Computed values

KCr5S8 (C2/m, #12), (20-1) surface plane, a half-occupied layer of K termination above CrS by DFT (r2SCAN) => outer atoms move out from slab middle (K) -0.51 Å
Ru2TeSe3 (Pm) by hybrid DFT (HSE06) => calculated layer band gap 1.39 eV